Simulation summary

## InNiSb (F-43m), (110) surface, 10.9 Å film
optB86b-vdW results
theoretical band gap: 0.0 eV